Calculated properties

* monoclinic TaPtTe4 (P2/m): PBE+D3(BJ) volume 25.8 Å³ per atom
* HfNb3O8 (Cmmm): MACE-MPA-0 (machine-learned potential) lowest optical phonon at the zone centre (negative if imaginary) 75.44 cm⁻¹
* tetragonal CdPbO2 (P4mm): DFT-PBE (remark: doubtful) hole mass (harmonic mean over directions) 0.680 m_e
* BaSrZr2O6 (Fm-3m): DFT-PBE mean electron effective mass 0.51 electron masses
* rhombohedral ScLaBiAlO6 (R3): SevenNet-l3i5 (machine-learned potential) shear modulus (Hill average) 44.89 GPa, Young's modulus (Hill average) 121.4 GPa, elastic constant C11 227.9 GPa, elastic constant C12 138.8 GPa, elastic constant C13 92.80 GPa, elastic constant C33 164.7 GPa
* corundum-type Mg4Ta2O9 (P-3c1), +3% biaxial strain in the (11-20) plane: rSCAN theoretical smallest direct gap 4.749 eV
* tetragonal MgAlCH (P4/mmm), under uniaxial strain of +1.5% in the [110] direction: RPBE (remark: without LO-TO splitting) highest zone-center phonon frequency 923 cm⁻¹
* orthorhombic NaYMnO4 (Pbcm): PBE+U volume 12.2 Å³ per atom
* ScTeCl, sheet: DFT (LDA) formation energy -1.36 eV per atom
* orthorhombic K4Cl3Br (Pmmm), (010) biaxial strain, ε = -2.4%: HSE06@PBE theoretical band gap 6.03 eV
* tetragonal Mg2SSe (P-4m2), under uniaxial strain of +0.5% in the [110] direction: DFT-PBEsol static dielectric constant 7.0
* GeI2, two-dimensional (2D) nanosheet: DFT-r2SCAN electron affinity 3.69 eV
* rhombohedral Zn2Ga3AlO8 (R-3m): DFT-PBEsol volume 10.2 Å³ per atom
* orthorhombic BaPbZrNbO6 (Pmm2): SevenNet-l3i5 (machine-learned potential) volume 14.7 Å³ per atom
* tetragonal MnFeNi6 (P4/mmm), (001) biaxial strain, ε = -3%: DFT (LDA) density of states within about 0.2 eV of the Fermi level 0.826 states/eV per atom, spin polarisation near the Fermi level -25.33 %, largest spin moment on one atom 2.902 μB
* rhombohedral Hf2Nb3C5 (R-3m): MACE-MPA-0 (machine-learned potential) lowest optical phonon at the zone centre (negative if imaginary) 86.26 cm⁻¹
* monoclinic ZnSn5O6 (Pm), at 2.5 gigapascals: r²SCAN+D3(BJ) volume 15.2 Å³ per atom
* Li2AgHF2 (P-3m1): PET-MAD-S 1.6 (machine-learned potential) volume 10.1 Å³ per atom
* trigonal Ga2TeSe (P-3m1), (0001) biaxial strain, ε = +3.6%: PBE+D3(BJ) energy relative to the unstrained cell 17.80 meV/atom, mean in-plane stress, positive in tension 2.846 GPa
* C11b MoGe2, (001) biaxial strain, ε = -0.5%: PET-OMat-S (machine-learned potential) (remark: without LO-TO splitting) highest zone-center phonon frequency 242 cm⁻¹
* rhombohedral Ga6AlP3As4 (R3m): DFT-PBEsol hole mass (harmonic mean over directions) 0.165 m_e
* rhombohedral Sb4Te2Se (R-3m): PET-MAD-S 1.6 (machine-learned potential) (remark: doubtful: it relaxed to a cell whose proportions differ from the given one's by over 8%) bulk modulus 21 GPa
* Ag2O3 (Fdd2): DFT-PBE longest distance from Ag to its first shell of neighbours 2.073 Å
* cubic SiGe7 (P-43m), (001) biaxial strain, ε = -1.5%: GFN1-xTB (tight binding) volume 23.7 Å³ per atom
* Co2PdPtNi2 (P3m1), +0.8% uniaxial strain along [0001]: DFT-PBEsol lattice constant a 2.602 Å, lattice constant c 12.52 Å, density 12.15 g/cm³, mean distance to the nearest neighbour 2.482 Å, shortest distance from Pt to its first shell of neighbours 2.602 Å, longest distance from Pt to its first shell of neighbours 2.666 Å
* orthorhombic PbCd2Se3 (Imm2): DFT-HSE06 theoretical smallest direct gap 2.413 eV
* orthorhombic CrMoRu6 (Pmm2), using the CrMoNi6 cell parameters: DFT-PBEsol theoretical band gap 0.00 eV
* orthorhombic SnGe2O6 (C222), using the Ti2SnO6 cell parameters: DFT-PBEsol shear modulus (Hill average) 29.57 GPa, Young's modulus (Hill average) 75.43 GPa
* rhombohedral SrMgS2 (R-3m), under uniaxial strain of -1% in the [11-20] direction: PET-MAD-S 1.6 (machine-learned potential) energy relative to the unstrained cell 0.663 meV/atom, uniaxial stress, positive in tension -0.915 GPa
* Sn5Ge7 (P3): GFN1-xTB (tight binding) lowest optical phonon at the zone centre (negative if imaginary) 29.52 cm⁻¹
* rhombohedral TaNbCN (R3m): WC (remark: doubtful: it includes the strain energy of another functional's geometry) formation energy -0.94 eV per atom
* Zr2PtNi (Amm2), -1.5% biaxial strain in the (001) plane: DFT-PBEsol density of states within about 0.2 eV of the Fermi level 0.581 states/eV per atom, mean Fermi velocity 3.502 10⁵ m/s, energy relative to the unstrained cell 6.757 meV/atom, mean in-plane stress, positive in tension -4.130 GPa